When calcium-doped HfO2 in the polar Pca2_1 phase, Ca on 3.12% of cation sites with compensating V_O on 1.56% of O sites (on a (001) polar-phase template at +1% epitaxial strain, in its own energetically favored orientation, one Hf31CaO63 quasirandom configuration) is calculated with HSE06 on r2SCAN+rVV10 geometries (remark: not checked against measurements), the highest occupied electronic level measured from that of the polar Pca2_1 film, with energies lined up at the anions is -0.02 eV and the E_CBM − E_CBM(polar Pca21 film), aligned at the anions is 0.03 eV.
We ran rev-vdW-DF2 on Zn(hfac) adsorbed on Ru(0001) (hfac: hexafluoroacetylacetonate) (remark: some starts fell apart, so it may be short-lived) and found that its Bader net charge Q_ads is -0.95 e, its ΔΦ upon adsorption (1 adsorbate per 1.59 nm²) is 0.03 eV and its top harmonic vibrational frequency of the adsorbed species is 3050 cm^-1.
When amorphous Ir65C35 (melt-quenched) is calculated with DFT (PBEsol) (remark: some light atoms bonded to each other; a learned potential made the glass), the closest C···C contact is 1.39 Å, the d_min(C–Ir) is 1.83 Å and the closest Ir···Ir contact is 2.48 Å.
When HF2⁻-induced Si–Si cleavage of Si(SiH3)F2-SiH3 in water (cluster model for Si) (microsolvated by 3 extra waters, 1 mol/L etchant, associative route) is calculated with DLPNO-CCSD(T)/CBS//B3LYP-D4 plus ωB97M-V/SMD solvation (remark: this method missed its lab check; in ωB97M-V/SMD it lies below a neighboring minimum, so is no barrier from that side; the vibrations don't confirm a saddle), the Gibbs free energy of the first transition state (Si-F bond formation) relative to the separated reactants at 25 °C is 17.3 kJ mol⁻¹.
When the reaction Me-amd* → CH3NC(CH3)NCH2* + H* on Co/Si-terminated CoSi(100) (Me-amd: N,N'-dimethylacetamidinate) is calculated with optB88-vdW//rev-vdW-DF2 (remark: the same calculation in rev-vdW-DF2 missed its lab check), the transition-state energy relative to the adsorbed reactant is 0.80 eV.
When V_O in amorphous Ga-Zn-O (Ga:Zn = 5:1 at. ratio) (average of 17 O sites with 3 nearest-neighbor Ga) is calculated with hybrid DFT (HSE06) (remark: a learned potential made the glass; probably too shallow; leaves out levels buried in the valence band), the filled KS defect level referenced to the conduction-band minimum, charge 0 is -2.39 eV.
When one Re atom on free-standing graphene with a trivacancy is calculated with rev-vdW-DF2 on r2SCAN+rVV10 geometries (remark: the same calculation in r2SCAN+rVV10 missed its lab check), the energy change from an adatom on the pristine sheet to the most stable site is -9.24 eV and the energy at the through-sheet saddle point with respect to an adatom on the defect-free sheet is -8.88 eV.
We ran LAK on cubic Laves phase SrPd2 (structure optimized with r2SCAN) and found that its ballistic conductance per unit area across the (001) plane is 0.257 ×10¹⁵ S/m², its ballistic conductance per unit area across the (110) plane is 0.257 ×10¹⁵ S/m² and its ballistic conductance per unit area across the (111) plane is 0.266 ×10¹⁵ S/m².
We ran transition-state theory on r2SCAN+rVV10 on (dimethylamino)trimethylsilane adsorbed on AlN(0001) fully covered by NH2 and NH3 in a 3:1 ratio, one per top Al site (lateral cell area 1.00 nm², under 10 Pa of gas) (remark: not checked against measurements; the polar slab has an unscreened field) and found that its log10 θeq of the intact molecule at 250 °C, neglecting reactions is -8.1.
When single Zr adatom on suspended monolayer 1H (trigonal prismatic) MoS2 with one Mo site occupied by Nb is calculated with r2SCAN+rVV10 (remark: not checked against measurements; assumes that the spin changes freely), the barrier to cross the sheet from its landing position is 3.43 eV.
When a Ga atom (bonded to 4 O; 3.78 Å from the defect) (the higher in coupling of 2 such) at an O vacancy (charge 0; the missing O was bonded to 3 Ga; nearest metals Ga at 1.4 Å, Ga at 1.6 Å, Ga at 2.3 Å, Zn at 3.2 Å and Ga at 3.3 Å) in amorphous Ga-Zn oxide (Ga:Zn = 2:1) is calculated with DFT (r2SCAN) (remark: such values missed their lab check; a learned potential made the glass), the C_Q(⁷¹Ga) is 21.3 MHz and the electric field gradient asymmetry parameter is 0.63.
We ran optB88-vdW//rev-vdW-DF2 on BHOH* → BH* + OH* on Mo(321) (remark: not checked against measurements) and found that its reaction energy relative to isolated adsorbed species, without coadsorbate interactions is -0.62 eV.